The (11$\bar{2}$0) surface of InScO$_{3}$ (indium scandium oxide) [R3c] (10.8 Å slab) was studied in DFT-PBEsol, where its electron affinity χ equals 4.53 eV. AlInSb$_{2}$ (aluminum indium antimonide) [P$\bar{4}$m2] was studied in rev-vdW-DF2, where its calculated band-gap energy equals 0.72 eV. Within DFT-PBE, the (110) surface of Ta2V [I4/mmm] (11.2 Å film) is found to have a work function of 4.88 eV. Within DFT-r2SCAN, a nanosheet of 3R-MoSe$_{2}$ (number of layers: 4) is found to have an electron effective mass m* of 0.65 m0. the (010) intermetallic Fe$_{3}$Co$_{2}$ surface [Fmmm] (6.0 Å slab) was studied in DFT-PBEsol (remark: doubtful), where its electronic density of states near the Fermi level (within about 0.2 eV) equals 0.851 states/eV per atom and its near-E$_{F}$ spin polarization equals -64.15 %. Within DFT-PBE, the (001) surface of osbornite (TiN) (12.8 Å slab) is found to have a surface energy σ of 1.23 J/m². the (10$\bar{1}$1) intermetallic PdIr surface [R$\bar{3}$m] (7.1 Å slab) was studied in r2SCAN+SOC, where its electronic density of states near the Fermi level (within about 0.2 eV) equals 1.267 states/eV per atom. Ge$_{\mathrm{Sb}}$[0] (site 1 of 2) in hexagonal GeSb$_{4}$Te$_{7}$ [P$\bar{3}$m1] (36-atom supercell) was studied in r2SCAN+rVV10, where its mean radial displacement of the defect's first coordination shell (positive outward) equals -0.068 Å and its maximum host-atom displacement equals 0.101 Å. Within DFT-PBEsol, Si$_{\mathrm{B}}$ in calcite-type AlBO$_{3}$ (site fraction 1/8) is found to have a total magnetic moment per cell of 1 μB and a maximum site-projected spin moment of 0.312 μB. A neutral P interstitial in In3Al2P4As [Cm] (30-atom cell, from the pure elements) was studied in PET-OMAD-S (machine-learned potential), where its formation energy equals 2.54 eV. Within PET-OMat-S (machine-learned potential), the (010) surface of TiMoSi$_{2}$ (titanium molybdenum silicide) [P2$_{1}$/m] (5.9 Å slab) is found to have a surface energy σ of 1.86 J/m². Within DFT-PBE, V$_{\mathrm{Si}}$[0] (next to 2 Co, 2 Ni and 6 Si) in CoNi$_{3}$Si$_{8}$ (cobalt nickel silicide) [Cmmm] (24-atom cell, μ$_{i}$ = μ$_{i}$(pure element)) is found to have a formation energy of 1.53 eV. Within DFT-PBE, the (110) surface of Ta$_{2}$VC$_{3}$ (tantalum vanadium carbide) [I4/mmm] (6.6 Å slab) is found to have an electronic density of states near the Fermi level (within about 0.2 eV) of 0.536 states/eV per atom. A (111)-oriented slab of CaCl$_{2}$ (calcium chloride) (~8 Å thick) was studied in DFT-PBEsol, where its electron affinity χ equals 2.11 eV. Within DFT-PBE, intermetallic AuPdSn$_{2}$ [P$\bar{3}$m1] is found to have an electronic density of states near the Fermi level (within about 0.2 eV) of 0.387 states/eV per atom and an average Fermi velocity of 8.967 10⁵ m/s. the (010) intermetallic TiW surface [Cmmm] (11.3 Å slab) was studied in DFT-r2SCAN, where its surface energy σ equals 2.60 J/m².